Simulation summary

## Ga4Al4N7P in Cm, monoclinic, neutral phosphorus antisite on the gallium site (P_{Ga}) (site 3 of 4), 32-atom cell
DFT (r2SCAN) results
calculated largest gap near EF: 0.366 eV
calculated energy gap between occupied and unoccupied states: 0.366 eV

## Nb2TiVO8 in Cmmm
DFT (r2SCAN) results
formation energy from the elements: -2.93 eV per atom

## MgHgZn2SeS3 in Cm, monoclinic
DFT (PBEsol) results
orientationally averaged effective hole mass (harmonic average): 0.430 m_0
shear modulus (VRH average): 21.89 GPa
E_VRH: 58.89 GPa
frequency of the highest optical mode at Γ in the computed cell: 353.0 cm-1
mixing enthalpy with respect to Cm MgHgZn2Se4 and Cm MgHgZn2S4: -8.100 meV atom⁻¹
ν_VRH: 0.345

## AlBAs2 in R3m, neutral Al vacancy (site 2 of 2), 72-atom cell
DFT (PBEsol) results
calculated energy gap between occupied and unoccupied states: 0.000 eV

## YCu4Al2 in I4/mmm, tetragonal, gold replacing copper (Au_{Cu}), 1 in 16
mBEEF results
density of states N(E) averaged over approximately EF ± 0.4 eV: 0.347 states/eV per atom

## WCo5 in P-62m, hexagonal, (10-10) facet, 15.1 Å film
PBEsol+DMFT results
largest paramagnetic-state d-shell local moment at long times: 0.915 Bohr magnetons
max. d-shell μ_inst: 1.623 Bohr magnetons
mass enhancement m*/m: 1.956

## Zr5AgIn4 in P4/mmm, tetragonal, germanium replacing indium (Ge_{In}) (site 1 of 2), 1 in 16
DFT (r2SCAN) results
a-axis lattice constant: 3.132 Å
length of lattice vector c: 21.71 Å
mean distance between the dopant and its 12 nearest neighbours: 3.090 Å
per-atom volume change ΔV/V0: -0.807 %

## pentlandite-type FeCo8S8, neutral cobalt-site vacancy (V_{Co}), 34-atom cell
DFT (PBEsol) results
mean radial displacement of the defect's first coordination shell (positive outward): -0.019 Å
maximum host-atom displacement: 0.113 Å

## MnFe2Co3 in P4/mmm, tetragonal
MACE-MPA-0 (machine-learned potential) results
formation energy from the elements: -0.05 eV per atom

## Cs3TeO3F3 in R3, S substituting for F, 1 in 9
DFT (r2SCAN) results
energy of substitution: 4.78 eV

## LaRuIn4, (001)-cut slab, about 15 Å thick (on the ordered crystal's own axes), with Al for the outermost In
DFT (PBEsol) results
remark: doubtful: the average over energy may be far from the value at the Fermi level itself, and can even change the other way
density of states N(E) averaged over approximately EF ± 0.2 eV: 0.532 states/eV per atom

## MgTiN2 in R-3m, rhombohedral, (11-20) facet, 10.5 Å film
HISS results
calculated direct gap Eg,dir: 2.135 eV

## Ba5Bi2P in P-1, triclinic, germanium replacing bismuth (Ge_{Bi}), 1 in 8
hybrid DFT (HSE06) results
density of states N(E) averaged over approximately EF ± 0.4 eV: 0.468 states/eV per atom

## Zn3In in Cmcm, orthorhombic
DFT (r2SCAN) results
density of states N(E) averaged over approximately EF ± 0.2 eV: 0.270 states/eV per atom

## Rb2LiAlH6 in Fm-3m, (110) surface, 8.4 Å film
DFT (PBEsol) results
ionization potential (IP): 4.29 eV

## TiNi2 in P63/mmc, (10-10) surface, 8.1 Å film
hybrid DFT (HSE06) results
density of states N(E) averaged over approximately EF ± 0.2 eV: 0.783 states/eV per atom

## Ti2Ir2SiGe in P-6m2, hexagonal
DFT (PBEsol) results
formation energy from the elements: -0.84 eV per atom

## W2SeTe3 in Pmc21, orthorhombic, ultrathin sheet, 2 layers
r2SCAN+rVV10 results
calculated Eg: 1.01 eV

## hexagonal magnesium boron nitride, tellurium replacing boron (Te_{B}), 1 in 6
rMS-RPBEl results
net magnetic moment of the simulation cell (spin only): 1 Bohr magnetons
maximum spin magnetic moment on a single atom: 0.236 Bohr magnetons

## YB2C in Pbam, orthorhombic, (100) facet, 10.0 Å film
DFT-LDA results
density of states N(E) averaged over approximately EF ± 0.2 eV: 0.204 states/eV per atom

## ZrTaSi, (001)-cut slab, about 7 Å thick (on the ordered crystal's own axes)
DFT (r2SCAN) results
WF: 3.04 eV

## SrZnOTe in Cmc21, orthorhombic, (100) facet, 10.6 Å film
hybrid DFT (HSE06) results
electron affinity: 2.35 eV

## HfAuIn in Cmcm, orthorhombic, (001) facet, 5.1 Å film
DFT (PBEsol) results
specific surface energy: 1.46 J m-2

## L12 Ni3Ge, indium replacing germanium (In_{Ge}), 1 in 8
DFT-LDA results
density of states N(E) averaged over approximately EF ± 0.4 eV: 0.808 states/eV per atom

## MoPAs in C2/m, monoclinic
hybrid DFT (HSE06) results
density of states N(E) averaged over approximately EF ± 0.4 eV: 0.180 states/eV per atom

## Sr3BSbO3 in P63/mmc, hexagonal, tin replacing antimony (Sn_{Sb}), 1 in 6
BEEF-vdW results
net magnetic moment of the simulation cell (spin only): 1 Bohr magnetons
maximum spin magnetic moment on a single atom: 0.237 Bohr magnetons

## CdAt2 in R-3m, rhombohedral, ultrathin sheet, 4 layers
LAK results
electron affinity: 4.03 eV

## BaAg2VS4 in I222, orthorhombic
EV93 results
density of states N(E) averaged over approximately EF ± 0.2 eV: 0.419 states/eV per atom
spin polarization near the Fermi level: 96.64 %
maximum spin magnetic moment on a single atom: 1.061 Bohr magnetons

## alpha-PbO2-type germanium dioxide
B3PW91 results
calculated largest gap near EF: 4.207 eV
calculated energy gap between occupied and unoccupied states: 4.207 eV
measured: GeO2 (rutile, P42/mnm): band gap 4.68 eV

## Sr2CuFeO3S in P4/nmm, tetragonal, (100) facet, 3.8 Å film
PBEsol+SOC results
remark: doubtful: it includes the strain energy of another functional's geometry
specific surface energy: 0.80 J m-2

## MgCd2SeTe2 in Imm2, orthorhombic, aluminum replacing cadmium (Al_{Cd}) (next to 2 Se and 2 Te), 1 in 10
hybrid DFT (HSE06) results
calculated largest gap near EF: 1.685 eV
calculated energy gap between occupied and unoccupied states: 0.000 eV

## Y6BS5 in C2/m, monoclinic, neutral sulfur-site vacancy (V_{S}) (site 2 of 3), 36-atom cell, from the pure elements
hybrid DFT (HSE06) results
remark: doubtful: it includes the strain energy of another functional's geometry
formation energy: 4.70 eV